Computed values

crystal & space group & functional & ΔE_f [eV atom⁻¹] \\
\hline
CsKSnF6 & P3m1 & DFT-LDA & -2.89 \\